Computed values

| Crystal | Space group | System | Functional | Result |
|---|---|---|---|---|
| Ba₃Pb₂O₇ | #136 | - | r²SCAN | rigidity modulus 38 GPa; Young modulus 101 GPa |
| PtAg3 | I4/mmm | (112) surface | r²SCAN | vacuum work function 4.73 eV |
| ζ-vanadium pentoxide | - | - | r2SCAN+rVV10 | rigidity modulus 40 GPa; Young modulus 101 GPa |
| Cs₂Cu₂MgI₃Br₃ | #11 | - | r2SCAN+rVV10 | formation enthalpy -1.25 eV/atom |
| Li₂MgHfO₄ | #13 | - | r²SCAN | rigidity modulus 66 GPa; Young modulus 167 GPa |
| CsRbNi₁₅In₁₃Sb₄ | #160 | - | r2SCAN+rVV10 | calculated bandgap energy 0.00 eV |
| Ba2RuH6 | Fm-3m | - | r2SCAN+rVV10 | net magnetization 0.00 μ_B/atom |
| VCoAs | #62 | - | r²SCAN | net magnetization 0.00 μ_B/atom |
| Pt₅Al₃ | #65 | (221) surface plane | r²SCAN | vacuum work function 5.09 eV |
| Sc3C2Br | P-3m1 | - | r²SCAN | compression modulus 106 GPa |
| Ba₄O₃ | #166 | (011̄8) surface plane | r2SCAN+rVV10 | vacuum work function 2.59 eV |
| WMoO₆ | #62 | - | HSE | calculated min. direct gap 3.60 eV; calculated density 5.48 g/cm^3; energy relative to competing phases 28 meV per atom |
| InSnF₇ | #4 | (001) surface plane | r2SCAN+rVV10 | IP 10.78 eV |
| LaOs₂GeSi | #107 | (001) surface plane | r²SCAN | E_surf 1.31 J/m² |
| Sc2Hf5NbN8 | P63/mmc | - | r²SCAN | cell volume per atom 11.4 Å^3/atom |
| In₂SnO₅ | #62 | - | HSE | cell volume per atom 12.5 Å^3/atom |